First-principles data

Formula; System; Method; Remark; Shortest pseudocubic lattice parameter [Å]; Intermediate-length cell edge in the pseudocubic setting [Å]; Longest pseudocubic lattice parameter [Å]
ZrO₂:Ti (12.5 cat%) in the monoclinic P21/c phase; epitaxially strained to the (111) plane of the polar phase at -2% biaxial strain, in its own lowest-energy orientation, single Zr₂₈Ti₄O₆₄ SQS; GGA-PBEsol; "not checked against measurements; the monoclinic phase is strongly distorted"; 5.027; 5.124; 5.336
tetragonal (P42/nmc) Hf₀.₅Zr₀.₅O₂ doped with Mg on 3.12% of the cation sites, with compensating vacancies on 1.56% and uncompensated vacancies on 3.12% of the O sites; σ = 0, single SQS configuration, Zr₁₆Hf₁₅MgO₆₁; r2SCAN+rVV10; "not checked against measurements; the tetragonal cell is distorted, and is tetragonal only on average"; 5.069; 5.080; 5.154
t-Hf₀.₅Zr₀.₅O₂:Ba (P42/nmc) with 3.12% Ba on the cation sublattice and 1.56% charge-compensating V_O on the O sublattice; epitaxially strained to the (111) plane of the polar phase at 0% biaxial strain, in its own lowest-energy orientation, single Zr₁₆Hf₁₅BaO₆₃ SQS; r2SCAN+rVV10; "not checked against measurements; the tetragonal cell is distorted, and is tetragonal only on average"; 5.107; 5.134; 5.154
antipolar orthorhombic (Pbca) Hf0.5Zr0.5O2 with Al on 12.5% of the cation sites, Si on 6.25% of the cation sites and compensating vacancies on 3.12% of the O sites; stress-free, one quasi-random Hf13Zr13Al4Si2O62 cell; r2SCAN+rVV10; not checked against measurements; 4.951; 5.057; 5.155
tetragonal (P42/nmc) Hf0.5Zr0.5O2 with Ti on 6.25% of the cation sites; clamped to the polar phase's (001) plane at -1% biaxial strain, in its own lowest orientation, one quasi-random Hf15Zr15Ti2O64 cell; DFT-LDA; not checked against measurements; 4.926; 5.029; 5.134
t-Hf₀.₅Zr₀.₅O₂:Sc (P42/nmc) with 6.25% Sc on the cation sublattice and 1.56% charge-compensating V_O on the O sublattice; epitaxially strained to the (111) plane of the polar phase at +3% biaxial strain, in its own lowest-energy orientation, single Hf₁₅Zr₁₅Sc₂O₆₃ SQS; GGA-PBEsol; "not checked against measurements; the tetragonal cell is distorted, and is tetragonal only on average"; 5.088; 5.130; 5.215
polar orthorhombic (Pca21) Hf0.5Zr0.5O2 with Ge on 6.25% of the cation sites; clamped to the polar phase's (111) plane at +2% biaxial strain, in its own lowest orientation, one quasi-random Hf15Zr15Ge2O64 cell; GGA-PBEsol; not checked against measurements; 5.048; 5.066; 5.319
ZrO₂:Sn (6.25 cat%) in the monoclinic P21/c phase; σ = 0, single SQS configuration, Zr₃₀Sn₂O₆₄; HSE; not checked against measurements; 5.148; 5.181; 5.338
gadolinium–scandium co-doped tetragonal Hf₀.₅Zr₀.₅O₂ (P42/nmc), on 3.12% and 3.12% of cation sites respectively, with 1.56% of O sites vacant as compensation; σ = 0, single SQS configuration, Hf₁₅Zr₁₅GdScO₆₃; DFT-LDA; not checked against measurements; 5.026; 5.029; 5.097
Hf₀.₅Zr₀.₅O₂, tetragonal, S.G. P42/nmc; epitaxially strained to the (101) plane of the polar phase at -1% biaxial strain, in its own lowest-energy orientation, single Hf₁₆Zr₁₆O₆₄ SQS; r²SCAN; not checked against measurements; 5.000; 5.092; 5.224
Sc/W co-doped tetragonal Hf₀.₅Zr₀.₅O₂ (P42/nmc) with 6.25% Sc and 3.12% W on the cation sites; σ = 0, single SQS configuration, Zr₁₅Hf₁₄Sc₂WO₆₄; DFT-LDA; not checked against measurements; 5.013; 5.016; 5.104
monoclinic (P21/c) ZrO2 with Si on 6.25% of the cation sites; clamped to the polar phase's (001) plane at +3% biaxial strain, in its own lowest orientation, one quasi-random Zr30Si2O64 cell; GGA-PBEsol; not checked against measurements; 5.111; 5.189; 5.449
non-polar orthorhombic (Pbcn) Hf0.5Zr0.5O2 with Nb on 6.25% of the cation sites and N on 3.12% of the anion sites; stress-free, one quasi-random Hf15Zr15Nb2O62N2 cell; GGA-PBEsol; not checked against measurements; 4.937; 5.187; 5.694
non-polar orthorhombic (Pbcn) HfO2 with Sn on 18.8% of the cation sites; stress-free, one quasi-random Hf26Sn6O64 cell; GGA-PBEsol; not checked against measurements; 4.890; 5.201; 5.713
monoclinic P21/c HfO₂ co-doped with In (3.12%) and Nb (3.12%) on the cation sublattice; σ = 0, single SQS configuration, Hf₃₀InNbO₆₄; r²SCAN; not checked against measurements; 5.112; 5.180; 5.295
tetragonal (P42/nmc) Hf0.5Zr0.5O2 with Er on 6.25% of the cation sites and compensating vacancies on 1.56% of the O sites; clamped to the polar phase's (111) plane at +2% biaxial strain, in its own lowest orientation, one quasi-random Hf15Zr15Er2O63 cell; r²SCAN; "not checked against measurements; the tetragonal cell is distorted, and is tetragonal only on average"; 5.116; 5.138; 5.243
B-doped antipolar orthorhombic Pbca Hf₀.₅Zr₀.₅O₂ with 6.25% B on the cation sites and 1.56% charge-compensating O vacancies on the O sites; σ = 0, single SQS configuration, Hf₁₅Zr₁₅B₂O₆₃; DFT-LDA; not checked against measurements; 4.998; 5.000; 5.176
monoclinic (P21/c) ZrO2 with Ga on 6.25% of the cation sites and compensating vacancies on 1.56% of the O sites; clamped to the polar phase's (001) plane at +3% biaxial strain, in its own lowest orientation, one quasi-random Zr30Ga2O63 cell; DFT-LDA; not checked against measurements; 5.058; 5.157; 5.353
HfO₂ in the orthorhombic Pbcn structure with 12.5% Ce substitution on the cation sublattice; σ = 0, single SQS configuration, Hf₂₈Ce₄O₆₄; GGA-PBEsol; -; 4.990; 5.221; 5.670
monoclinic (P21/c) ZrO2 with Er on 6.25% of the cation sites and compensating vacancies on 1.56% of the O sites; clamped to the polar phase's (111) plane at +2% biaxial strain, in its own lowest orientation, one quasi-random Zr30Er2O63 cell; r2SCAN+rVV10; not checked against measurements; 5.003; 5.151; 5.345
Y-doped antipolar orthorhombic Pbca ZrO₂ with 6.25% Y on the cation sites and 1.56% charge-compensating O vacancies on the O sites; epitaxially strained to the (111) plane of the polar phase at +3% biaxial strain, in its own lowest-energy orientation, single Zr₃₀Y₂O₆₃ SQS; DFT-LDA; not checked against measurements; 5.077; 5.114; 5.265
t-ZrO₂:Bi (P42/nmc) with 12.5% Bi on the cation sublattice and 3.12% charge-compensating V_O on the O sublattice; σ = 0, single SQS configuration, Zr₂₈Bi₄O₆₂; DFT-LDA; not checked against measurements; 5.076; 5.088; 5.160
monoclinic (P21/c) ZrO2 with Ti on 9.38% of the cation sites; stress-free, one quasi-random Zr29Ti3O64 cell; r²SCAN; not checked against measurements; 5.126; 5.190; 5.325
Ca-doped antipolar orthorhombic Pbca Hf₀.₅Zr₀.₅O₂ with 3.12% Ca on the cation sites and 1.56% charge-compensating O vacancies on the O sites; epitaxially strained to the (111) plane of the polar phase at -3% biaxial strain, in its own lowest-energy orientation, single Zr₁₆Hf₁₅CaO₆₃ SQS; r2SCAN+rVV10; not checked against measurements; 4.971; 5.040; 5.187
polar orthorhombic ZrO₂ (space group Pca2₁); +1% biaxial strain relative to the polar phase's (001) plane, lowest-energy orientation for this phase; DFT-LDA; not checked against measurements; 4.983; 5.066; 5.266
non-polar orthorhombic (Pbcn) HfO2 with Y on 6.25% of the cation sites, Ce on 3.12% of the cation sites and compensating vacancies on 1.56% of the O sites; stress-free, one quasi-random Hf29Y2CeO63 cell; r2SCAN+rVV10; -; 4.993; 5.200; 5.624
Mg-doped antipolar orthorhombic Pbca ZrO₂ with 3.12% Mg on the cation sites and 1.56% charge-compensating O vacancies on the O sites; epitaxially strained to the (111) plane of the polar phase at 0% biaxial strain, in its own lowest-energy orientation, single Zr₃₁MgO₆₃ SQS; r2SCAN+rVV10; not checked against measurements; 5.043; 5.093; 5.264
monoclinic (P21/c) ZrO2 with Sr on 3.12% of the cation sites and compensating vacancies on 1.56% of the O sites; clamped to the polar phase's (111) plane at +3% biaxial strain, in its own lowest orientation, one quasi-random Zr31SrO63 cell; DFT-LDA; not checked against measurements; 4.958; 5.117; 5.328
HfO₂, tetragonal, S.G. P42/nmc; +3% biaxial strain relative to the polar phase's (011) plane, lowest-energy orientation for this phase; r²SCAN; "not checked against measurements; the tetragonal cell is distorted, and is tetragonal only on average"; 5.048; 5.048; 5.404
polar orthorhombic (Pca21) HfO₂ with Si on 6.25% of the cation sites; epitaxially strained to the (001) plane of the polar phase at -3% biaxial strain, in its own lowest-energy orientation, single Hf₃₀Si₂O₆₄ SQS; DFT-LDA; not checked against measurements; 4.800; 5.051; 5.227
monoclinic (P21/c) ZrO2 with Gd on 12.5% of the cation sites and Nb on 12.5% of the cation sites; stress-free, one quasi-random Zr24Gd4Nb4O64 cell; GGA-PBEsol; not checked against measurements; 5.145; 5.240; 5.307
t-HfO₂:Ba (P42/nmc) with 9.38% Ba on the cation sublattice and 4.69% charge-compensating V_O on the O sublattice; σ = 0, single SQS configuration, Hf₂₉Ba₃O₆₁; HSE; "not checked against measurements; the tetragonal cell is distorted, and is tetragonal only on average"; 5.151; 5.166; 5.197